Simulation summary

Crystal  Symmetry  System  Method  Remark  Result
trigonal CrMoN₂  P3̄m1  P-3m1 order with 62% unlike pairs  PBE  -  degree of spin polarisation around EF -0.05 %
tetragonal Ca₂TiVO₆  P4/mmm  at 4.5 GPa  r2SCAN  -  degree of spin polarisation around EF 98.49 %
cubic Nd₂V₂O₇  Fd3̄m  +3% biaxial strain in the (001) plane  PBEsol  -  degree of spin polarisation around EF 99.02 %; maximum local spin moment 2.871 μB; mean in-plane stress (negative in compression) 9.007 GPa
trigonal HfV₄S₅Se₅  P3m1  at 2 GPa  PBE+D3(BJ)  doubtful  degree of spin polarisation around EF 20.30 %
tetragonal Ba₂RuNbO₆  P4/mmm  -  PW91  doubtful  degree of spin polarisation around EF -42.24 %
cubic EuSn₃  Pm3̄m  -  PBEsol  not the ground state  degree of spin polarisation around EF 26.85 %; maximum local spin moment 6.689 μB
Fe5NiO8  R-3m  +0.5% biaxial strain in the (0001) plane  PBE  not the ground state  degree of spin polarisation around EF -17.03 %; maximum local spin moment 3.763 μB; mean in-plane stress (negative in compression) 1.629 GPa
Sr2HfRuO6  P4/mmm  -  r2SCAN  doubtful  degree of spin polarisation around EF -89.89 %
Mo2VReS8  P-6m2  -  PBE+D3(BJ)  doubtful  degree of spin polarisation around EF 4.40 %
LiFeNbO4  Imma  +2.4% uniaxial strain along [100]  LDA  -  degree of spin polarisation around EF -77.98 %; maximum local spin moment 3.357 μB; strain energy per atom 1.835 meV/atom; tension-positive uniaxial stress 2.384 GPa
HfVO4  P21/c  -  PBE  -  degree of spin polarisation around EF 97.76 %; maximum local spin moment 0.981 μB
cubic Ba₂SrIrO₆  Fm3̄m  -  PBEsol  not the ground state  degree of spin polarisation around EF 28.42 %
cubic PbSnHfRuO₆  F4̄3m  -  PBEsol  doubtful: the average over energy may be far from the value at the Fermi level itself, and can even change the other way  degree of spin polarisation around EF -72.02 %
V₃SnS₈  -  free-standing 2D crystal  optB86b-vdW  -  degree of spin polarisation around EF 55.84 %; maximum local spin moment 0.939 μB
CeTi2Ga2Sb  P4mm  at 2 GPa  PBE  -  degree of spin polarisation around EF 43.96 %; maximum local spin moment 0.685 μB
tetragonal Fe₂Pt₂Ni  I4mm  -  PBEsol  -  degree of spin polarisation around EF -32.93 %; maximum local spin moment 2.764 μB
cubic Rb₂CrF₆  Fm3̄m  +3% biaxial strain in the (001) plane  PBE  -  degree of spin polarisation around EF 100 %; maximum local spin moment 1.881 μB; strain energy per atom 2.629 meV/atom; mean in-plane stress (negative in compression) 0.751 GPa
tetragonal LaYV₂O₆  P4/mmm  -  PBE  not the ground state; doubtful  degree of spin polarisation around EF 52.42 %; maximum local spin moment 0.859 μB
HfNb2TiO8  Cmm2  +4.5% biaxial strain in the (010) plane, other dimensions held  PBEsol  -  degree of spin polarisation around EF 62.57 %; maximum local spin moment 0.780 μB; strain energy per atom 72.39 meV/atom; mean in-plane stress (negative in compression) 19.39 GPa
tetragonal V₃PdHg₈  P4/mmm  on the lattice of V3PdZn8  PBEsol  -  degree of spin polarisation around EF 5.48 %; maximum local spin moment 1.550 μB
SrBaRu2O6  P4/mmm  -  r2SCAN  -  degree of spin polarisation around EF -59.30 %
tetragonal CdVO₃  P4mm  -  PBEsol  doubtful  degree of spin polarisation around EF 43.16 %
Li8VO6  R-3  +0.75% biaxial strain in the (0001) plane  PBE  doubtful  degree of spin polarisation around EF 99.66 %
tetragonal TaVS₈  P422  on the lattice of TaNbS8  MS2  -  degree of spin polarisation around EF 18.26 %
tetragonal Ni₆GaAl  P4/mmm  at 4.5 GPa  AM05  -  degree of spin polarisation around EF -26.27 %; maximum local spin moment 0.201 μB
tetragonal BaCaVO₄  I4mm  -  PBEsol  -  degree of spin polarisation around EF 83.80 %; maximum local spin moment 0.744 μB
monoclinic MnFe₃Co₄  Cm  +2.4% biaxial strain in the (001) plane, other dimensions held  PBEsol  -  degree of spin polarisation around EF -36.88 %; maximum local spin moment 2.787 μB; mean in-plane stress (negative in compression) 10.18 GPa
Sr2ScReO6  Fm-3m  +0.75% biaxial strain in the (001) plane  PBEsol  doubtful  degree of spin polarisation around EF 22.49 %; maximum local spin moment 0.450 μB
CsCl-type TiCo  -  -  PBEsol  doubtful  degree of spin polarisation around EF 21.91 %
tetragonal Ba₃TaTi₂O₉  P4/mmm  -  PBEsol  doubtful  degree of spin polarisation around EF 8.00 %
Fe2RhCoAl4  P4/mmm  -  RPBE  -  degree of spin polarisation around EF -66.87 %; maximum local spin moment 0.792 μB
tetragonal MnAuAl₄  I422  -  SCAN  doubtful  degree of spin polarisation around EF 12.39 %